First-principles data

compound, symmetry, measured, functional, remark, enthalpy of formation [eV atom⁻¹]
Pt3Au2, P-3m1, -, DFT-PBEsol, -, 0.05
KS8, "I-4m2, tetragonal", -, SevenNet-0 (machine-learned potential), doubtful: it relaxed to a cell whose proportions differ from the given one's by over 8%, -0.20
Sr2AgP, R-3m, -, PET-OMat-S (machine-learned potential), -, -0.69
GeO2, Cc, "GeO2 (phase not stated): formation enthalpy = -554.8 kJ/mol, or -1.917 eV/atom (298 K)", DFT (LDA), doubtful: it includes the strain energy of another functional's geometry, -1.80